Simulation summary

Crystal  Symmetry  Method  Result
La<sub>2</sub>Ru<sub>2</sub>Cu  C2/c, No. 15  r²SCAN  minimum Ru–Ru interatomic distance 2.57 angstrom; NN Ru–Cu separation 2.66 angstrom; NN La–Ru separation 2.70 angstrom
HoP<sub>3</sub>O<sub>9</sub>  Cc, No. 9  r²SCAN  NN P–O separation 1.48 angstrom; NN Ho–O separation 2.21 angstrom
TiIrGa<sub>2</sub>  Cmcm, No. 63  r²SCAN  NN Ir–Ga separation 2.49 angstrom; NN Ti–Ir separation 2.65 angstrom
Ta<sub>4</sub>FeB  P4/mcc, No. 124  r²SCAN  minimum B–B interatomic distance 2.46 angstrom; minimum Fe–Fe interatomic distance 2.46 angstrom; NN Ta–B separation 2.48 angstrom
Na<sub>2</sub>BiInCl<sub>6</sub>  R3, No. 146  r2SCAN+rVV10  NN Bi–Cl separation 2.69 angstrom; NN Na–Cl separation 2.74 angstrom; NN In–Cl separation 3.09 angstrom
ZrPt  Pnma, No. 62  r²SCAN  NN Zr–Pt separation 2.76 angstrom
Y<sub>3</sub>ScAl<sub>8</sub>  R3m, No. 160  r²SCAN  minimum Al–Al interatomic distance 2.73 angstrom; NN Y–Al separation 3.19 angstrom; NN Sc–Al separation 3.21 angstrom
La<sub>2</sub>MgNi<sub>4</sub>Sn<sub>3</sub>  P-4m2, No. 115  r²SCAN  NN Ni–Sn separation 2.51 angstrom; NN Mg–Ni separation 2.58 angstrom; NN La–Ni separation 3.29 angstrom
MgNi<sub>3</sub>N  Pm-3m, No. 221  r²SCAN  NN Ni–N separation 1.89 angstrom; NN Mg–Ni separation 2.67 angstrom
Ca2MgIr2In3  Cm  r²SCAN  NN Mg–Ir separation 2.72 angstrom; NN Ir–In separation 2.74 angstrom; NN Ca–Ir separation 2.97 angstrom
AgAl<sub>2</sub>O<sub>2</sub>(PO<sub>4</sub>)  C2/c, No. 15  r²SCAN  NN P–O separation 1.52 angstrom; NN Al–O separation 1.77 angstrom; NN Ag–O separation 2.42 angstrom
C<sub>10</sub>H<sub>13</sub>NO<sub>3</sub>  P-1, No. 2  r2SCAN+rVV10  NN H–N separation 1.02 angstrom; NN C–H separation 1.09 angstrom; NN C–O separation 1.22 angstrom; NN C–N separation 1.36 angstrom; minimum C–C interatomic distance 1.40 angstrom
K<sub>2</sub>RaTa<sub>2</sub>O<sub>7</sub>  I4/mmm, No. 139  r²SCAN  NN Ta–O separation 1.83 angstrom; NN K–O separation 2.72 angstrom; NN Ra–O separation 2.85 angstrom
YNi<sub>4</sub>Ga<sub>8</sub>  I4/mmm, No. 139  r²SCAN  NN Ni–Ga separation 2.49 angstrom; NN Y–Ga separation 2.91 angstrom
Hf<sub>4</sub>Fe<sub>2</sub>In<sub>5</sub>  P2/m, No. 10  r²SCAN  minimum Fe–Fe interatomic distance 2.55 angstrom; NN Hf–Fe separation 2.58 angstrom; NN Fe–In separation 2.80 angstrom; minimum In–In interatomic distance 2.99 angstrom
SrCe(PO4)2  C2/m  r²SCAN  NN P–O separation 1.50 angstrom; NN Ce–O separation 2.21 angstrom; NN Sr–O separation 2.53 angstrom
Ni<sub>3</sub>Zn  I4/mmm, No. 139  r²SCAN  minimum Ni–Ni interatomic distance 2.48 angstrom; NN Ni–Zn separation 2.48 angstrom
La<sub>3</sub>Co<sub>2</sub>Cu  P2<sub>1</sub>/c, No. 14  r²SCAN  NN La–Co separation 2.36 angstrom; NN Co–Cu separation 2.41 angstrom
Mg<sub>3</sub>PdPt  Cmcm, No. 63  r²SCAN  NN Mg–Pt separation 2.67 angstrom; NN Mg–Pd separation 2.69 angstrom
Ba<sub>9</sub>Pt<sub>2</sub>Au<sub>4</sub>  P-3c1, No. 165  r²SCAN  NN Ba–Pt separation 3.13 angstrom; NN Ba–Au separation 3.30 angstrom
La<sub>2</sub>Pd<sub>5</sub>Si  I4mm, No. 107  r²SCAN  NN Pd–Si separation 2.36 angstrom; NN La–Pd separation 3.07 angstrom
CsPbNbS<sub>4</sub>  P2<sub>1</sub>/m, No. 11  r2SCAN+rVV10  NN Nb–S separation 2.27 angstrom; NN Pb–S separation 2.92 angstrom; NN Cs–S separation 3.46 angstrom
Ca<sub>3</sub>Au<sub>2</sub>Al<sub>9</sub>  Immm, No. 71  r²SCAN  NN Au–Al separation 2.60 angstrom; minimum Al–Al interatomic distance 2.67 angstrom; NN Ca–Al separation 3.14 angstrom
La2CoGa6  Fm-3m  r²SCAN  NN Co–Ga separation 2.49 angstrom; NN La–Ga separation 3.15 angstrom